DFT results

Calculations on rhombohedral MoTi3CN3 [R3m, No. 160] with PET-MAD-S 1.6 (machine-learned potential) yield a lowest optical phonon at the zone centre (negative if imaginary) of 108.3 cm⁻¹.

Calculations on NaAgMgSnS$_{4}$ [I-4] with vdW-DF3-opt2 (remark: doubtful) yield a hole mass (harmonic mean over directions) of 1.238 m_e.

Calculations on Na$_{3}$La$_{3}$S$_{3}$Te$_{2}$Se [Cm] with r2SCAN yield a volume of 29.0 Å³ per atom.

With LDA (VWN), we obtain for Au$_{2}$SbTe [P-6m2] (remark: doubtful) a mean Fermi velocity of 8.700 10⁵ m/s.